Relaxed structures from a DFT study of an O vacancy near the interface of amorphous Al2O3 on ZnO(11-20)

They can include metastable forms and reference structures, such as a clean host or a free molecule. Learned potentials proposed many of the starting structures, and made any amorphous part.

A periodic cell (Al50O138Zn64, charge +2), relaxed in r2SCAN:
252
Lattice="11.2082 0 0 0 10.4233 0 0 0 24.4161" pbc="T T T"
Zn 7.511 2.716 0.254
O 3.906 7.182 0.524
O 9.665 1.759 0.572
Zn 3.801 5.183 0.624
O 7.547 10.078 0.594
Zn 9.541 10.224 0.586
O 1.843 4.634 0.75
O 7.537 4.637 0.67
Zn 1.849 2.641 0.795
O 9.45 7.303 0.847
Zn 1.955 7.929 0.771
Zn 7.616 7.968 0.844
O 1.97 9.834 0.78
Zn 3.714 0.09 0.948
O 3.764 2.098 0.853
Zn 9.289 5.276 0.957
O 6.713 2.111 2.177
Zn 10.33 2.542 2.243
Zn 6.628 5.226 2.236
Zn 6.714 0.155 2.303
O 4.719 4.672 2.282
Zn 4.807 7.824 2.26
O 4.865 9.815 2.333
O 10.369 9.79 2.333
Zn 1.018 10.417 2.339
O 1.021 1.982 2.385
Zn 4.871 2.706 2.395
O 10.395 4.539 2.373
O 1.106 7.2 2.436
O 6.664 7.221 2.368
Zn 10.462 7.837 2.441
Zn 1.023 5.248 2.466
Zn 7.605 2.65 3.838
Zn 9.468 0.006 3.946
O 3.898 1.986 3.946
O 9.462 1.983 3.919
O 7.575 4.621 3.911
O 3.901 7.226 3.92
O 7.603 9.809 3.891
Zn 3.897 0.001 3.952
Zn 2.02 2.59 3.967
O 2.019 4.569 3.999
Zn 3.868 5.25 3.952
Zn 9.45 5.191 3.994
O 9.476 7.171 4.015
Zn 7.609 7.824 3.972
Zn 2.036 7.856 4.023
O 2.022 9.825 3.969
Zn 6.7 0.004 5.519
O 6.706 1.985 5.499
Zn 10.429 2.589 5.512
Zn 6.689 5.215 5.542
O 1.088 1.971 5.597
Zn 4.839 2.613 5.551
O 4.818 4.593 5.559
O 10.43 4.567 5.591
Zn 1.088 5.199 5.609
O 1.098 7.177 5.633
O 6.698 7.191 5.613
Zn 4.833 7.815 5.555
Zn 10.434 7.8 5.606
O 4.838 9.79 5.559
O 10.427 9.778 5.556
Zn 1.081 10.417 5.576
Zn 7.658 2.586 7.098
O 7.648 9.775 7.133
O 9.523 1.949 7.163
O 3.913 1.967 7.175
Zn 2.046 2.585 7.19
O 2.045 4.562 7.219
O 7.646 4.565 7.158
Zn 3.907 5.201 7.183
Zn 9.514 5.182 7.208
O 3.918 7.179 7.207
Zn 2.045 7.8 7.23
Zn 7.652 7.802 7.207
O 2.032 9.776 7.191
Zn 3.895 10.411 7.153
Zn 9.514 10.393 7.176
O 9.517 7.16 7.251
Zn 4.886 2.594 8.749
Zn 10.485 2.578 8.733
Zn 6.711 10.394 8.728
O 6.748 1.95 8.752
O 4.864 4.572 8.81
O 10.467 4.554 8.841
Zn 1.134 5.167 8.835
Zn 6.728 5.201 8.756
Zn 4.881 7.801 8.796
Zn 10.474 7.755 8.839
O 10.453 9.732 8.804
O 4.848 9.773 8.765
Zn 1.1 10.398 8.793
O 1.141 1.957 8.855
O 1.139 7.147 8.892
O 6.752 7.174 8.886
Zn 7.705 2.6 10.304
O 7.663 9.731 10.331
Zn 3.892 10.404 10.345
O 9.556 1.914 10.372
O 4.006 1.965 10.396
Zn 2.144 2.571 10.427
O 7.664 4.572 10.375
Zn 3.968 5.184 10.426
Zn 2.154 7.777 10.43
O 2.038 9.739 10.39
Zn 9.518 10.356 10.393
O 2.095 4.56 10.458
Zn 9.553 5.101 10.48
O 9.565 7.101 10.537
O 4.024 7.161 10.476
Zn 7.702 7.769 10.477
Zn 10.67 2.353 11.876
O 4.889 9.771 11.936
Zn 6.73 10.38 11.925
O 6.798 1.981 12.009
Zn 10.562 7.825 12.009
O 1.323 1.848 12.123
Zn 4.861 2.552 12.064
O 10.553 4.356 12.065
O 4.929 4.58 12.127
Zn 1.186 5.121 12.111
Zn 6.851 5.135 12.068
Zn 4.93 7.776 12.123
O 10.459 9.799 12.086
Zn 1.21 10.303 12.098
O 1.214 7.161 12.197
O 6.88 7.116 12.357
O 8.152 4.239 13.223
O 2.602 9.444 13.226
O 7.895 9.506 13.213
O 9.307 1.607 13.386
O 3.712 1.652 13.381
Al 7.752 2.527 13.421
O 2.415 4.245 13.417
O 3.724 6.831 13.429
Al 4.103 10.351 13.519
Al 3.988 5.075 13.604
Al 2.229 7.784 13.561
Al 2.151 2.448 13.743
Al 7.817 7.818 13.728
Al 9.493 10.16 13.673
Al 9.899 4.413 13.762
O 9.639 7.658 13.833
O 0.467 2.9 14.316
O 0.057 5.472 14.351
O 5.433 9.962 14.519
O 11.014 0.152 14.558
O 6.766 1.98 14.764
Al 10.383 1.852 14.912
O 4.901 4.28 14.885
Al 10.868 7.045 14.977
O 1.093 8.09 14.961
O 9.465 3.514 15.235
Al 6.796 0.214 15.319
Al 1.268 4.375 15.294
O 7.455 7.261 15.372
O 8.595 10.341 15.461
O 2.343 0.348 15.698
O 2.461 2.98 15.711
O 2.689 5.548 15.744
Al 0.929 9.804 15.692
Al 6.093 3.158 15.918
Al 3.728 4.141 16.274
O 4.882 7.685 16.292
O 6.863 4.774 16.358
Al 6.123 6.401 16.485
O 10.181 6.715 16.549
O 10.253 1.68 16.677
Al 3.113 1.469 16.833
Al 8.58 7.369 16.769
O 4.594 2.66 16.883
Al 10.068 3.425 16.907
O 0.346 4.405 16.864
Al 3.396 6.757 16.993
O 6.343 10.388 17.015
Al 9.429 0.061 17.091
O 11.081 9.627 17.172
O 7.205 2.546 17.304
O 4.59 5.405 17.445
Al 4.998 9.124 17.582
O 1.705 6.881 17.735
O 8.716 8.82 17.74
O 3.897 0.057 17.823
Al 7.444 4.194 17.904
O 7.246 6.811 17.895
Al 0.189 5.937 17.983
O 9.178 4.36 18.141
Al 6.97 1.104 18.263
O 2.129 1.619 18.411
O 3.903 7.875 18.436
O 8.654 0.706 18.622
O 2.791 4.18 18.805
Al 11.096 9.003 18.853
Al 4.511 4.514 19.038
Al 7.541 8.258 18.967
Al 1.33 3.071 19.106
O 10.617 7.279 19.096
Al 2.808 0.165 19.195
O 6.262 4.128 19.215
Al 2.378 7.687 19.178
O 6.09 9.219 19.166
O 10.85 2.412 19.332
O 1.62 9.259 19.3
O 0.38 4.763 19.387
Al 9.96 3.965 19.779
O 6.256 1.478 19.942
Al 9.674 1.262 20.07
O 10.381 9.945 20.173
O 8.619 2.783 20.275
O 2.155 6.656 20.492
O 8.113 7.759 20.525
Al 5.66 10.3 20.521
Al 6.952 3.117 20.57
Al 2.321 4.836 20.689
Al 9.757 6.97 20.665
O 3.865 10.336 20.668
O 4.183 4.763 20.766
O 1.782 3.064 20.856
O 9.448 5.239 20.917
O 6.844 4.403 21.802
O 11.012 7.649 21.753
O 10.12 1.191 21.94
O 6.615 9.664 21.86
O 1.352 0.194 22.027
Al 10.859 9.939 21.951
Al 5.258 5.103 22.12
Al 1.631 1.999 22.205
O 5.427 6.863 22.154
Al 1.573 7.107 22.161
Al 7.069 7.799 22.16
O 1.807 5.283 22.368
Al 3.093 10.131 22.367
Al 8.625 4.954 22.539
O 2.899 8.29 22.536
O 3.274 1.599 22.731
O 8.463 6.807 22.784
O 8.739 3.286 23.071
Al 10.091 2.28 23.353
Al 4.544 7.941 23.424
O 10.142 9.237 23.432
O 0.643 2.816 23.474
O 4.589 4.188 23.5
O 6.102 1.591 23.618
O 10.264 5.317 23.598
Al 10.201 7.378 23.565
O 4.488 9.826 23.577
Al 6.334 10.181 23.628
Al 4.532 2.412 23.681
Al 0.809 5.062 23.769
O 6.359 8.259 23.835
O 0.838 6.99 23.914

A periodic cell (Al50O138Zn64, charge +2), relaxed in r2SCAN:
252
Lattice="11.2082 0 0 0 10.4233 0 0 0 24.4161" pbc="T T T"
Zn 7.524 2.715 0.258
O 3.912 7.183 0.523
O 9.661 1.764 0.57
Zn 3.805 5.184 0.628
O 7.552 10.08 0.605
Zn 9.545 10.227 0.59
O 1.847 4.637 0.749
O 7.544 4.632 0.677
Zn 1.852 2.643 0.794
O 9.454 7.304 0.846
Zn 1.961 7.931 0.774
O 1.976 9.836 0.781
O 3.768 2.101 0.857
Zn 7.621 7.969 0.851
Zn 3.719 0.094 0.955
Zn 9.294 5.277 0.955
O 6.716 2.106 2.185
Zn 10.331 2.538 2.247
Zn 6.632 5.22 2.239
Zn 6.718 0.151 2.318
O 4.722 4.669 2.285
Zn 4.811 7.82 2.262
O 4.869 9.811 2.337
O 10.371 9.79 2.338
Zn 1.021 10.416 2.34
O 1.022 1.981 2.381
Zn 4.875 2.704 2.401
O 10.397 4.536 2.371
O 1.108 7.197 2.433
O 6.667 7.216 2.369
Zn 10.465 7.836 2.441
Zn 1.025 5.245 2.469
Zn 7.607 2.64 3.848
O 3.897 1.978 3.947
O 9.465 1.976 3.923
O 7.576 4.612 3.912
O 3.899 7.218 3.916
O 7.605 9.802 3.906
Zn 2.019 2.582 3.968
O 2.018 4.562 4.001
Zn 3.866 5.242 3.953
Zn 9.45 5.183 3.993
O 9.476 7.164 4.01
Zn 2.035 7.849 4.022
Zn 7.609 7.817 3.976
O 2.021 9.819 3.971
Zn 3.897 10.417 3.955
Zn 9.47 10.422 3.955
O 6.708 1.97 5.508
Zn 10.427 2.576 5.524
Zn 6.684 5.203 5.539
Zn 6.705 10.412 5.542
O 1.087 1.959 5.594
Zn 4.841 2.599 5.552
O 4.814 4.578 5.559
O 10.428 4.553 5.588
Zn 1.084 5.186 5.613
O 1.093 7.165 5.626
O 6.694 7.18 5.613
Zn 4.83 7.803 5.551
Zn 10.43 7.789 5.603
O 4.84 9.777 5.556
O 10.423 9.768 5.57
Zn 1.08 10.406 5.58
Zn 7.657 2.567 7.112
O 7.639 4.546 7.15
O 3.914 1.949 7.174
O 9.523 1.933 7.176
Zn 2.046 2.571 7.187
O 2.035 4.548 7.227
Zn 3.897 5.182 7.181
Zn 9.507 5.164 7.204
O 9.507 7.143 7.241
O 3.908 7.159 7.194
Zn 2.038 7.783 7.224
Zn 7.643 7.785 7.211
O 2.031 9.759 7.193
O 7.646 9.759 7.162
Zn 3.896 10.393 7.15
Zn 9.511 10.377 7.194
Zn 4.895 2.57 8.746
Zn 6.713 5.174 8.743
O 1.143 1.937 8.846
O 6.753 1.921 8.764
Zn 10.483 2.549 8.755
O 4.847 4.547 8.81
O 10.457 4.526 8.832
Zn 1.12 5.147 8.848
Zn 10.459 7.746 8.826
Zn 4.868 7.773 8.785
O 4.859 9.744 8.75
O 10.447 9.724 8.832
Zn 1.1 10.38 8.796
Zn 6.722 10.365 8.778
O 1.119 7.129 8.876
O 6.741 7.151 8.887
Zn 7.718 2.525 10.329
O 7.659 4.505 10.334
Zn 3.905 10.381 10.322
O 4.006 1.941 10.389
O 9.592 1.894 10.421
Zn 2.143 2.552 10.414
Zn 3.922 5.138 10.421
Zn 9.53 5.09 10.45
O 3.988 7.115 10.443
Zn 2.13 7.754 10.415
O 2.05 9.718 10.387
O 7.669 9.736 10.402
Zn 9.541 10.333 10.449
O 2.048 4.538 10.489
O 9.531 7.087 10.504
Zn 7.678 7.773 10.475
Zn 10.679 2.454 11.928
O 4.903 9.705 11.886
O 6.816 1.907 12.045
Zn 4.889 2.51 12.047
Zn 6.784 5.097 11.971
Zn 10.532 7.753 11.991
O 1.322 1.829 12.102
O 10.497 4.431 12.09
O 4.901 4.536 12.113
Zn 4.89 7.716 12.083
O 10.514 9.72 12.144
Zn 1.234 10.282 12.095
Zn 6.771 10.26 12.095
Zn 1.185 5.093 12.194
O 1.2 7.155 12.178
O 6.808 7.058 12.319
O 8.043 4.291 13.203
O 8.143 9.238 13.17
O 2.636 9.42 13.245
O 3.75 1.595 13.37
O 9.299 1.631 13.383
Al 7.752 2.573 13.421
O 2.484 4.171 13.417
O 3.699 6.799 13.421
Al 2.208 7.766 13.544
Al 4.161 10.303 13.467
Al 4.01 5.048 13.621
Al 2.194 2.392 13.692
Al 9.734 4.812 13.709
O 9.534 6.839 13.703
Al 7.835 7.594 13.69
Al 9.514 10.232 13.675
O 0.262 5.414 14.33
O 5.624 9.992 14.335
O 0.605 2.808 14.375
O 11.008 0.2 14.575
O 6.81 2.022 14.796
Al 10.402 1.948 14.865
O 4.945 4.288 14.911
O 1 8.121 14.893
Al 10.921 6.917 14.964
O 9.546 3.682 15.116
Al 6.822 0.267 15.347
Al 1.335 4.308 15.308
O 7.468 7.259 15.386
O 8.59 10.344 15.43
O 2.375 0.326 15.73
Al 0.926 9.836 15.684
O 2.529 2.98 15.81
O 2.744 5.545 15.758
Al 6.131 3.191 15.947
Al 3.779 4.152 16.318
O 4.903 7.718 16.304
O 6.902 4.799 16.396
Al 6.142 6.42 16.517
O 10.189 6.717 16.524
O 10.152 1.781 16.618
Al 10.047 3.537 16.819
Al 8.595 7.386 16.776
Al 3.132 1.489 16.853
O 4.659 2.679 16.936
O 0.372 4.428 16.864
Al 3.423 6.766 16.999
O 6.329 10.419 17.01
Al 9.431 0.12 17.066
O 11.084 9.703 17.172
O 7.247 2.565 17.326
O 4.633 5.436 17.472
Al 5.006 9.135 17.615
O 1.724 6.905 17.721
O 8.742 8.849 17.725
O 3.919 0.075 17.851
Al 7.47 4.205 17.942
O 7.264 6.852 17.914
Al 0.225 5.942 17.991
O 9.205 4.403 18.133
Al 6.971 1.125 18.277
O 2.143 1.628 18.428
O 3.921 7.885 18.454
O 8.659 0.715 18.622
O 2.814 4.198 18.807
Al 11.096 9.032 18.838
Al 7.576 8.3 18.972
Al 1.346 3.081 19.111
Al 4.534 4.524 19.055
O 10.634 7.294 19.077
Al 2.815 0.177 19.21
O 6.283 4.144 19.241
Al 2.385 7.704 19.178
O 6.118 9.255 19.17
O 1.623 9.273 19.293
O 10.874 2.415 19.361
O 0.405 4.773 19.392
Al 9.984 3.971 19.768
O 6.267 1.496 19.961
Al 9.684 1.272 20.072
O 10.384 9.953 20.172
O 8.63 2.802 20.259
O 2.16 6.668 20.488
O 8.138 7.784 20.528
Al 5.669 10.318 20.536
Al 6.968 3.128 20.591
Al 2.337 4.848 20.692
Al 9.776 6.982 20.653
O 3.875 10.341 20.679
O 4.197 4.774 20.779
O 1.808 3.077 20.86
O 9.465 5.251 20.906
O 11.023 7.663 21.747
O 6.859 4.417 21.816
O 10.114 1.189 21.943
O 6.625 9.673 21.868
Al 10.863 9.942 21.949
O 1.357 0.202 22.023
Al 5.271 5.113 22.132
Al 1.642 2.007 22.204
O 5.438 6.874 22.156
Al 1.581 7.118 22.16
Al 7.082 7.809 22.164
O 1.817 5.296 22.369
Al 3.099 10.138 22.376
Al 8.642 4.963 22.532
O 2.907 8.297 22.54
O 3.281 1.603 22.738
O 8.471 6.813 22.784
O 8.751 3.294 23.062
Al 10.097 2.281 23.351
Al 4.553 7.948 23.427
O 10.148 9.242 23.434
O 0.649 2.815 23.472
O 4.599 4.193 23.506
O 6.111 1.596 23.622
O 10.273 5.324 23.594
Al 10.205 7.385 23.564
O 4.496 9.831 23.584
Al 6.342 10.185 23.638
Al 4.54 2.417 23.688
Al 0.817 5.075 23.769
O 6.368 8.265 23.84
O 0.843 6.999 23.912

A periodic cell (Al50O138Zn64, charge +2), relaxed in r2SCAN:
252
Lattice="11.2082 0 0 0 10.4233 0 0 0 24.4161" pbc="T T T"
Zn 7.498 2.728 0.244
O 3.937 7.179 0.517
O 9.704 1.766 0.61
O 7.544 4.688 0.592
Zn 3.814 5.182 0.61
O 7.547 10.085 0.586
Zn 9.538 10.243 0.636
O 1.863 4.633 0.749
O 3.78 2.091 0.844
Zn 1.872 2.641 0.803
Zn 1.98 7.918 0.772
Zn 7.623 7.985 0.825
O 1.99 9.819 0.802
Zn 3.732 0.085 0.94
O 9.449 7.298 0.853
Zn 9.304 5.274 0.987
O 6.73 2.121 2.153
Zn 6.64 5.234 2.19
Zn 6.719 0.158 2.3
Zn 10.351 2.538 2.279
O 4.739 4.667 2.264
O 6.674 7.227 2.347
Zn 4.816 7.826 2.254
O 4.874 9.815 2.34
Zn 1.024 10.406 2.346
O 1.036 1.97 2.381
Zn 4.881 2.701 2.382
O 10.402 4.534 2.395
O 1.106 7.196 2.435
Zn 10.463 7.833 2.45
O 10.371 9.786 2.375
Zn 1.031 5.247 2.452
Zn 7.606 2.64 3.831
O 3.902 1.971 3.924
O 9.456 1.971 3.934
O 7.573 4.613 3.871
Zn 3.873 5.24 3.925
O 3.9 7.216 3.905
O 7.595 9.808 3.902
Zn 2.028 2.577 3.958
O 2.026 4.557 3.983
Zn 9.444 5.186 4.007
O 9.47 7.164 4.02
Zn 2.035 7.845 4.021
Zn 7.605 7.823 3.96
O 2.021 9.812 3.983
Zn 3.896 10.41 3.955
Zn 9.463 10.418 3.986
O 6.7 1.96 5.482
Zn 4.838 2.591 5.528
Zn 10.414 2.57 5.532
O 4.817 4.571 5.531
Zn 6.684 5.198 5.505
Zn 4.826 7.799 5.543
Zn 6.696 10.402 5.547
O 1.07 1.947 5.564
O 10.421 4.549 5.6
Zn 1.075 5.184 5.574
O 1.082 7.16 5.623
O 6.689 7.173 5.594
Zn 10.418 7.784 5.619
O 4.829 9.771 5.568
O 10.405 9.762 5.609
Zn 1.063 10.395 5.579
O 3.892 1.934 7.134
Zn 2.029 2.56 7.144
Zn 7.639 2.55 7.092
O 7.633 4.53 7.116
Zn 3.893 5.178 7.141
O 9.498 1.917 7.169
O 2.032 4.537 7.181
Zn 9.494 5.154 7.215
O 3.896 7.153 7.184
Zn 2.027 7.777 7.219
Zn 7.629 7.772 7.199
O 2.014 9.749 7.197
O 7.619 9.745 7.18
Zn 3.885 10.377 7.168
Zn 9.485 10.361 7.241
O 9.497 7.132 7.257
O 6.722 1.895 8.734
Zn 4.878 2.56 8.692
Zn 6.716 5.15 8.714
O 1.098 1.909 8.78
Zn 10.436 2.514 8.761
O 4.846 4.538 8.766
Zn 1.076 5.159 8.752
Zn 4.848 7.764 8.782
O 4.829 9.733 8.786
Zn 6.707 10.335 8.816
Zn 1.052 10.354 8.779
O 10.438 4.496 8.851
O 1.094 7.132 8.875
O 6.716 7.123 8.865
Zn 10.428 7.755 8.855
O 10.398 9.726 8.903
O 3.961 1.943 10.32
Zn 7.68 2.473 10.307
Zn 2.114 2.569 10.285
O 7.691 4.462 10.291
O 9.534 1.815 10.397
O 2.022 4.547 10.373
Zn 3.903 5.145 10.352
O 3.924 7.121 10.436
Zn 2.073 7.75 10.426
Zn 7.684 7.737 10.441
O 2.026 9.708 10.382
Zn 3.898 10.381 10.374
Zn 9.538 5.11 10.468
O 9.553 7.084 10.517
O 7.598 9.69 10.457
Zn 9.485 10.234 10.593
Zn 10.518 2.435 11.914
Zn 4.926 2.493 11.938
Zn 6.776 5.091 11.883
O 6.791 1.769 12.003
O 1.2 1.894 11.984
O 4.916 4.521 11.995
Zn 1.15 5.123 12.027
Zn 4.854 7.786 12.039
O 4.748 9.749 12.021
Zn 1.11 10.317 11.963
O 10.505 4.411 12.209
O 6.702 7.054 12.212
Zn 10.434 7.607 12.215
O 10.533 9.599 12.246
Zn 6.706 10.138 12.233
O 1.185 7.113 12.334
O 7.865 4.085 13.126
O 3.663 1.728 13.228
O 2.504 4.303 13.186
O 8.178 9.188 13.205
O 2.479 9.512 13.341
O 9.403 1.615 13.427
Al 7.762 2.369 13.362
Al 2.131 2.596 13.357
O 9.232 6.49 13.362
O 3.779 6.821 13.442
Al 4.064 5.049 13.496
Al 7.799 7.521 13.549
Al 9.398 4.765 13.633
Al 2.279 7.712 13.61
Al 4.098 0.062 13.696
Al 9.699 9.886 13.981
O 5.689 10.093 14.306
O 0.777 2.969 14.471
O 0.128 0.34 14.55
O 6.873 2.024 14.816
Al 10.53 1.997 14.842
O 4.923 4.3 14.832
Al 1.659 10.009 14.918
O 10.151 8.432 15.034
O 9.623 3.766 15.094
O 7.456 7.284 15.28
O 1.647 8.21 15.252
Al 6.872 0.298 15.387
O 3.072 0.418 15.445
O 8.626 0.003 15.463
Al 1.372 4.08 15.781
O 2.608 5.458 15.796
Al 6.33 3.245 15.952
O 2.615 2.948 16.177
Al 8.945 7.689 16.162
Al 3.905 4.146 16.288
O 6.923 4.878 16.281
O 4.938 7.743 16.28
Al 0.242 7.942 16.325
Al 6.236 6.516 16.419
O 10.198 1.73 16.572
O 10.278 6.631 16.68
Al 3.39 1.496 16.931
O 4.891 2.698 16.925
Al 9.717 3.419 16.888
Al 3.373 6.766 16.898
O 6.347 0.17 17.047
O 0.197 4.247 17.033
Al 9.493 0.047 17.073
O 7.625 2.809 17.307
O 11.036 9.44 17.347
O 4.564 5.434 17.428
O 8.562 8.74 17.527
O 1.416 6.99 17.633
Al 4.997 9.096 17.617
O 3.924 0.025 17.892
Al 7.455 4.724 17.992
O 7.116 6.578 18.013
Al 11.104 5.815 18.107
Al 7.13 1.317 18.204
O 9.239 4.576 18.254
O 3.733 7.86 18.31
O 2.191 1.581 18.433
O 8.735 0.665 18.601
O 2.768 4.204 18.821
Al 7.557 8.093 18.837
Al 4.493 4.56 19.044
Al 1.33 3.031 19.089
Al 2.245 7.657 19.112
Al 11.043 8.963 19.073
O 6.081 9.076 19.099
Al 2.799 0.132 19.248
O 6.251 4.146 19.189
O 10.52 7.259 19.245
O 10.854 2.379 19.365
O 1.585 9.25 19.404
O 0.404 4.744 19.515
O 6.304 1.48 19.85
Al 9.977 3.93 19.852
Al 9.682 1.247 20.115
O 8.62 2.747 20.283
O 10.313 9.939 20.307
Al 5.715 10.27 20.407
Al 6.952 3.134 20.527
O 2.133 6.654 20.453
O 8.053 7.732 20.474
Al 2.256 4.822 20.647
O 3.917 10.313 20.662
O 1.801 3.021 20.846
O 4.158 4.779 20.766
Al 9.658 6.944 20.826
O 9.439 5.183 20.991
O 6.838 4.385 21.797
O 11.018 7.652 21.806
O 6.621 9.679 21.806
O 1.381 0.181 22.048
O 10.171 1.223 21.997
Al 10.88 9.966 22.044
Al 5.249 5.094 22.105
O 5.44 6.852 22.144
Al 1.582 7.101 22.147
Al 7.068 7.811 22.097
Al 1.647 1.991 22.213
O 1.79 5.28 22.343
Al 3.134 10.12 22.355
O 2.919 8.274 22.529
Al 8.611 4.931 22.601
O 3.295 1.585 22.726
O 8.534 6.847 22.699
O 8.735 3.259 23.103
Al 10.12 2.302 23.4
Al 4.568 7.932 23.409
O 0.675 2.84 23.488
O 4.594 4.183 23.494
O 10.183 9.25 23.509
O 6.113 1.591 23.605
O 10.268 5.304 23.634
Al 10.248 7.39 23.598
O 4.511 9.813 23.578
Al 6.351 10.185 23.588
Al 4.544 2.408 23.668
Al 0.821 5.042 23.762
O 6.402 8.264 23.785
O 0.868 6.969 23.931
